| formula | symmetry | system | theory | substitution energy [eV] |
|---|---|---|---|---|
| tetragonal Ca2Pt3PdZn4 | No. 115 | cadmium atom occupying a zinc lattice site (site 2 of 3), 1 of 16 replaced | r2SCAN | 0.5 |